DFT results

trigonal ReV2S4Se2 (space group P3m1, No. 156) was studied in v2-sregTM, where its near-Fermi-level density of states (DOS, window half-width ≈ 0.2 eV) equals 0.598 states/eV per atom, its spin polarisation of the electronic states near the Fermi level equals -30.28 % and its largest on-site spin moment equals 0.849 Bohr magnetons.

tetragonal Ni2Ta3 (space group I4/mmm, No. 139) was studied in r2SCAN+rVV10, where its near-Fermi-level density of states (DOS, window half-width ≈ 0.2 eV) equals 0.694 states/eV per atom.

Within optB88-vdW, tetragonal Ga2Hf2Fe (space group P4/mbm, No. 127) is found to have a near-Fermi-level density of states (DOS, window half-width ≈ 0.2 eV) of 0.603 states/eV per atom, a spin polarisation of the electronic states near the Fermi level of -12.32 % and a largest on-site spin moment of 1.571 Bohr magnetons.

Within PBEsol+SOC, cubic Co3Al (space group Pm-3m, No. 221) is found to have a near-Fermi-level density of states (DOS, window half-width ≈ 0.2 eV) of 1.591 states/eV per atom, a largest on-site spin moment of 1.286 Bohr magnetons and a maximum on-site orbital magnetic moment (absolute value) of 0.096 Bohr magnetons.

trigonal SnSiTe3 (space group P-31m, No. 162) (biaxially strained by +0.75% in the (0001) plane) was studied in HSE06, where its near-Fermi-level density of states (DOS, window half-width ≈ 0.2 eV) equals 0.331 states/eV per atom.

tetragonal Co3PtZr2Si4 (space group P-4m2, No. 115) was studied in r2SCAN, where its near-Fermi-level density of states (DOS, window half-width ≈ 0.2 eV) equals 0.466 states/eV per atom, its VRH shear modulus G equals 91.87 GPa, its VRH Young's modulus equals 239.1 GPa, its C11 equals 313.4 GPa, its C12 equals 124.5 GPa and its C13 equals 150.8 GPa.

Within SOGGA, tetragonal Co6IrTa (space group P4/mmm, No. 123) is found to have a near-Fermi-level density of states (DOS, window half-width ≈ 0.2 eV) of 1.392 states/eV per atom, a spin polarisation of the electronic states near the Fermi level of 13.23 % and a largest on-site spin moment of 0.969 Bohr magnetons.

Within r2SCAN, hexagonal Al2Ni4ZrSc (space group P-6m2, No. 187) is found to have a near-Fermi-level density of states (DOS, window half-width ≈ 0.2 eV) of 0.728 states/eV per atom, a VRH shear modulus G of 54.36 GPa, a VRH Young's modulus of 144.7 GPa, a C11 of 227.6 GPa, a C12 of 115.9 GPa and a C13 of 100.5 GPa.

Within r2SCAN, FeB4 (space group Pnnm) is found to have a near-Fermi-level density of states (DOS, window half-width ≈ 0.2 eV) of 0.355 states/eV per atom.

Within HSE06, rhombohedral ZnNiCo2Lu4 (space group R-3m, No. 166) is found to have a near-Fermi-level density of states (DOS, window half-width ≈ 0.2 eV) of 0.563 states/eV per atom, a VRH shear modulus G of 45.94 GPa, a VRH Young's modulus of 118.6 GPa, a C11 of 159.3 GPa, a C12 of 65.76 GPa and a C13 of 58.45 GPa.

hexagonal Ni3Ti (space group P6_3/mmc, No. 194) was studied in MGGAC, where its near-Fermi-level density of states (DOS, window half-width ≈ 0.2 eV) equals 0.312 states/eV per atom.

tetragonal Al3CoAg2 (space group P4/mmm, No. 123) was studied in SCAN+rVV10, where its near-Fermi-level density of states (DOS, window half-width ≈ 0.2 eV) equals 0.169 states/eV per atom, its spin polarisation of the electronic states near the Fermi level equals 4.72 % and its largest on-site spin moment equals 1.001 Bohr magnetons.